one Kr atom on free-standing monolayer h-BN with a ten-atom hole (two fused rings) whose 8 rim atoms each carry one H, the relaxed defect's two sides differ, and one is called the upper, at the transition state for passing through
functional: HSE06-D3(BJ) on r2SCAN+rVV10 geometries
calculated electronic bandgap at the Gamma point (periodic sheet, 94 atoms): 5.62 eV

one Ne atom on free-standing monolayer 1H-WS2 with two S vacancies, one in each face and as close as they can be, in its physisorption well
functional: HSE06-D3(BJ) on r2SCAN+rVV10 geometries
calculated electronic bandgap at the Gamma point (periodic sheet, 79 atoms): 1.83 eV

individual Xe atom on a suspended, defect-free hexagonal bilayer SiO2 membrane, at the transition state for passing through
functional: HSE06-D3(BJ) on r2SCAN+rVV10 geometries
calculated electronic bandgap at the Gamma point (periodic sheet, 84 atoms): 6.58 eV

one CH4 molecule on free-standing monolayer h-BN with a six-atom hole (one ring) whose 6 rim atoms each carry one H, at the transition state for passing through
functional: HSE06-D3(BJ) on r2SCAN+rVV10 geometries
calculated electronic bandgap at the Gamma point (periodic sheet, 72 atoms): 5.57 eV

one H2 molecule on free-standing monolayer 1H-WS2 with one S vacancy in the upper face, in its physisorption well on the upper side
functional: HSE06-D3(BJ) on r2SCAN+rVV10 geometries
remark: the molecule can also react with the sheet
calculated electronic bandgap at the Gamma point (periodic sheet, 80 atoms): 1.93 eV

one H2 molecule on free-standing pristine monolayer 1H-MoSe2, in its physisorption well
functional: HSE06-D3(BJ) on r2SCAN+rVV10 geometries
calculated electronic bandgap at the Gamma point (periodic sheet, 81 atoms): 1.92 eV

one Ne atom on free-standing monolayer 1H-MoS2 with one S vacancy in the upper face, in its physisorption well on the upper side
functional: HSE06-D3(BJ) on r2SCAN+rVV10 geometries
calculated electronic bandgap at the Gamma point (periodic sheet, 80 atoms): 1.72 eV

single Ar atom on a pristine freestanding 1H-MoS2 monolayer, at the transition state for passing through
functional: HSE06-D3(BJ) on r2SCAN+rVV10 geometries
calculated electronic bandgap at the Gamma point (periodic sheet, 81 atoms): 1.04 eV

one CO2 molecule on free-standing pristine hexagonal bilayer SiO2, in its physisorption well
functional: HSE06-D3(BJ) on r2SCAN+rVV10 geometries
calculated electronic bandgap at the Gamma point (periodic sheet, 84 atoms): 7.34 eV

one H2O molecule on free-standing pristine monolayer InSe, in its well within the opening
functional: HSE06-D3(BJ) on r2SCAN+rVV10 geometries
remark: an electronic state is unsure
calculated electronic bandgap at the Gamma point (periodic sheet, 64 atoms): 2.38 eV

one Ne atom on free-standing monolayer h-BN with a triangular nine-atom hole (six B and three N) whose 9 rim atoms each carry one H, in its physisorption well
functional: HSE06-D3(BJ) on r2SCAN+rVV10 geometries
calculated electronic bandgap at the Gamma point (periodic sheet, 96 atoms): 5.26 eV